Calculated properties

Within DFT (r2SCAN), GaP:B (F-43m, N_B = 7.7×10²⁰ cm⁻³, 3.12% of Ga sites) (periodic array of neutral dopants, at the undoped r2SCAN lattice, no spin-orbit coupling) (remark: not checked against measurements) is found to have a band velocity relative to the undoped band's (corrected for the array's band folding, conduction band, at the level that one electron per dopant would reach) of 0.95, a spectral weight kept by the unfolded band (conduction band, at the level that one electron per dopant would reach) of 83 %, a share of the band on B (conduction band, at the level that one electron per dopant would reach) of 3.0 % and a share of the band on the replaced atom before doping (conduction band, at the level that one electron per dopant would reach) of 1.9 %.
InN (P63mc) with O on 6.25% of the N sites (2.0×10²¹ cm⁻³) (periodic array of neutral dopants, at the undoped r2SCAN lattice, no spin-orbit coupling) was studied in DFT (r2SCAN) (remark: not checked against measurements), where its band velocity relative to the undoped band's (corrected for the array's band folding, at the Fermi surface) equals 1, its spectral weight kept by the unfolded band (at the Fermi surface) equals 94 %, its share of the band on O (at the Fermi surface) equals 4.7 % and its share of the band on the replaced atom before doping (at the Fermi surface) equals 3.7 %.
AlSb:Si (F-43m, N_Si = 5.4×10²⁰ cm⁻³, 3.12% of Sb sites) (periodic array of neutral dopants, at the undoped r2SCAN+rVV10 lattice, no spin-orbit coupling) was studied in LAK on r²SCAN geometries (remark: not checked against measurements), where its band velocity relative to the undoped band's (corrected for the array's band folding, at the Fermi surface) equals 0.99, its spectral weight kept by the unfolded band (at the Fermi surface) equals 99 %, its share of the band on Si (at the Fermi surface) equals 2.3 % and its share of the band on the replaced atom before doping (at the Fermi surface) equals 2.7 %.
wurtzite CdS, space group P6₃mc (No. 186), doped with Cl at 2.78% of the S sites (5.5×10^20 cm^-3) (periodic array of neutral dopants, at the undoped r2SCAN+rVV10 lattice, no spin-orbit coupling) was studied in HSE06 on r²SCAN geometries (remark: not checked against measurements), where its band velocity relative to the undoped band's (corrected for the array's band folding, at the Fermi surface) equals 1, its spectral weight kept by the unfolded band (at the Fermi surface) equals 98 %, its share of the band on Cl (at the Fermi surface) equals 1.4 % and its share of the band on the replaced atom before doping (at the Fermi surface) equals 1.5 %.
Within LAK on r²SCAN geometries, InGaZnO$_4$ (R3m) with [La_Ga] = 7.7×10²⁰ cm⁻³ (6.25% of all Ga sites) (crystal with Ga and Zn in separate layers, periodic array of neutral dopants, at the undoped r2SCAN lattice, no spin-orbit coupling) (remark: not checked against measurements) is found to have a band velocity relative to the undoped band's (corrected for the array's band folding, conduction band, at the level that one electron per dopant would reach) of 0.98, a spectral weight kept by the unfolded band (conduction band, at the level that one electron per dopant would reach) of 95 %, a share of the band on La (conduction band, at the level that one electron per dopant would reach) of 0.9 % and a share of the band on the replaced atom before doping (conduction band, at the level that one electron per dopant would reach) of 1.0 %.
Within DFT (r2SCAN), BAs (F-43m) with Zn on 3.12% of the B sites (1.1×10²¹ cm⁻³) (periodic array of neutral dopants, at the undoped r2SCAN lattice, no spin-orbit coupling) (remark: not checked against measurements) is found to have a band velocity relative to the undoped band's (corrected for the array's band folding, at the Fermi surface) of 0.95, a spectral weight kept by the unfolded band (at the Fermi surface) of 74 %, a share of the band on Zn (at the Fermi surface) of 7.0 % and a share of the band on the replaced atom before doping (at the Fermi surface) of 1.4 %.
Within LAK on r²SCAN geometries, InP (F-43m) with Ga on 1.56% of the In sites (3.1×10²⁰ cm⁻³) (periodic array of neutral dopants, at the undoped r2SCAN+rVV10 lattice, no spin-orbit coupling) (remark: not checked against measurements) is found to have a band velocity relative to the undoped band's (corrected for the array's band folding, conduction band, at the level that one electron per dopant would reach) of 1, a spectral weight kept by the unfolded band (conduction band, at the level that one electron per dopant would reach) of 99 %, a share of the band on Ga (conduction band, at the level that one electron per dopant would reach) of 2.2 % and a share of the band on the replaced atom before doping (conduction band, at the level that one electron per dopant would reach) of 0.9 %.
Within HSE06 on r²SCAN geometries, Mg-substituted InAlP$_2$ (P-4m2, 6.25% of In atoms replaced, dopant density 6.8×10²⁰ cm⁻³) (ordered alloy, periodic array of neutral dopants, at the undoped r2SCAN lattice, no spin-orbit coupling) (remark: not checked against measurements) is found to have a band velocity relative to the undoped band's (corrected for the array's band folding, at the Fermi surface) of 0.99, a spectral weight kept by the unfolded band (at the Fermi surface) of 96 %, a share of the band on Mg (at the Fermi surface) of 0.6 % and a share of the band on the replaced atom before doping (at the Fermi surface) of 1.1 %.
BP (F-43m) with C on 1.56% of the P sites (6.7×10²⁰ cm⁻³) (periodic array of neutral dopants, at the undoped r2SCAN lattice, no spin-orbit coupling) was studied in TASK on r²SCAN geometries (remark: not checked against measurements), where its band velocity relative to the undoped band's (corrected for the array's band folding, at the Fermi surface) equals 0.99, its spectral weight kept by the unfolded band (at the Fermi surface) equals 98 %, its share of the band on C (at the Fermi surface) equals 1.4 % and its share of the band on the replaced atom before doping (at the Fermi surface) equals 0.9 %.
Within LAK on r²SCAN geometries, wurtzite CdSe (P63mc) with Br on 1.39% of the Se sites (2.4×10²⁰ cm⁻³) (periodic array of neutral dopants, at the undoped r2SCAN+rVV10 lattice, no spin-orbit coupling) (remark: not checked against measurements) is found to have a band velocity relative to the undoped band's (corrected for the array's band folding, at the Fermi surface) of 0.99, a spectral weight kept by the unfolded band (at the Fermi surface) of 98 %, a share of the band on Br (at the Fermi surface) of 0.7 % and a share of the band on the replaced atom before doping (at the Fermi surface) of 0.7 %.
Within HSE06 on r²SCAN geometries, diamond (space group Fd-3m) doped with 1.56 at.% substitutional germanium on carbon sites (2.8×10²¹ atoms/cm³) (periodic array of neutral dopants, at the undoped r2SCAN lattice, no spin-orbit coupling) (remark: not checked against measurements) is found to have a band velocity relative to the undoped band's (corrected for the array's band folding, conduction band, at the level that one electron per dopant would reach) of 0.94, a spectral weight kept by the unfolded band (conduction band, at the level that one electron per dopant would reach) of 91 %, a share of the band on Ge (conduction band, at the level that one electron per dopant would reach) of 2.7 % and a share of the band on the replaced atom before doping (conduction band, at the level that one electron per dopant would reach) of 1.6 %.
Within LAK on r²SCAN geometries, InGaZnO$_4$ (R3m) with [Ta_Zn] = 7.7×10²⁰ cm⁻³ (6.25% of all Zn sites) (crystal with Ga and Zn in separate layers, periodic array of neutral dopants, at the undoped r2SCAN lattice, site symmetry m, no spin-orbit coupling) (remark: not checked against measurements) is found to have a band velocity relative to the undoped band's (corrected for the array's band folding, at the Fermi surface) of 0.97, a spectral weight kept by the unfolded band (at the Fermi surface) of 94 %, a share of the band on Ta (at the Fermi surface) of 1.9 % and a share of the band on the replaced atom before doping (at the Fermi surface) of 0.5 %.